DFT results

orthorhombic AgLiGeO3 [P212121]; DFT (r2SCAN) (remark: doubtful: the cell and its end members may not have kept one structure); mixing enthalpy with respect to P212121 Ag2GeO3 and P212121 Li2GeO3: -10.86 meV atom⁻¹